## La3Cu2Zn7 in #166
r2SCAN results
ε″ (interband, 3 eV): 9.4
ε″ (interband, 5 eV): 7.5

## Sr3Ag3Zn2 in #63
r2SCAN results
ε″ (interband, 3 eV): 3.9
ε″ (interband, 5 eV): 2.9